Computed values

## Sc6Ni5Ru (space group Cmmm), (010) surface
r²SCAN results
remark: on (010)
barrier to splitting gaseous H2S in r2SCAN: 0.00 eV

## RuNi₃Sc₄ (110) surface (space group P4/mmm, #123)
r²SCAN results
remark: on (110), with the saddle 0.98 eV below the gas
barrier to splitting gaseous H2S in r2SCAN: 0.00 eV